Ti7Ni6 (R-3m, #166), (10-11) surface plane, 8.2 Å thin film by HISS → work function 3.84 eV
SrHgPb (P63mc), (11-20) surface, 7.5 Å film by DFT (r2SCAN) → electron affinity 3.59 eV
PdNi4 (I4/m, #87), (1 1 0) surface plane, 4.0 Å thin film by HSE03 → density of states within about 0.2 eV of the Fermi level 0.298 states/eV per atom, spin polarisation near the Fermi level -11.70 %, largest spin moment on one atom 1.030 μB
ordered Hf0.5Ti0.5W7 (Cmmm, #65), neutral hafnium antisite on the tungsten site (Hf_W) (site 1 of 6), 32-atom supercell, elemental reference states by DFT (PBEsol) → formation energy 0.39 eV
ordered Hf0.5Zr0.5NbS4 (C2/m, #12), bromine-for-sulfur substitution (Br_S) (site 1 of 4), 1 of 16 replaced by DFT-LDA → density of states within about 0.4 eV of the Fermi level 0.314 states/eV per atom
IrCu8 (I4/mmm), neutral Ir-on-Cu antisite (next to 11 Cu and 1 Ir), 27-atom cell, Ir-rich by vdW-DF2 (remark: doubtful: it includes the strain energy of another functional's geometry) → formation energy 1.17 eV
HfTeSe4 (C2/m, #12), two-dimensional structure, number of layers: 1 by DFT-LDA (remark: doubtful) → mean electron effective mass 0.16 m_e
V5Cr (Cmmm, #65), (1 0 0) surface plane, 10.4 Å thin film by DFT (r2SCAN) → surface energy 2.81 J/m2
In2GaAs3 (Cmc21, #36), (1 0 0) surface plane, 8.2 Å thin film by rev-vdW-DF2 → ionization energy 5.04 eV
BaCu4P2 (C2/m, #12) by DFT-LDA → lowest optical phonon at the zone centre (negative if imaginary) 84.25 cm⁻¹
Ag2TlInS4 (I-4, #82) by DFT (r2SCAN) → density 5.478 g/cm³, mean distance to the nearest neighbour 2.511 Å, lattice constant a 5.909 Å, lattice constant c 11.51 Å, mean distance from In to its 4 nearest neighbours 2.484 Å, mean distance from Tl to its 4 nearest neighbours 2.564 Å
MnNiSe3 (R-3) by DFT (PBEsol) (remark: not the ground state) → density 6.853 g/cm³, mean distance to the nearest neighbour 2.392 Å, lattice constant a 6.159 Å, lattice constant c 15.52 Å, mean distance from Ni to its 6 nearest neighbours 2.429 Å, mean distance from Mn to its 6 nearest neighbours 2.418 Å